Computed values

Compound  Case  Functional  Remark  Dipole moment μ [D]
gaseous FeCl2(CO)3  name: tricarbonyldichloroiron  ωB97M-V without VV10//ωB97X-D3(BJ)  a ground state's spin is unsure  2.83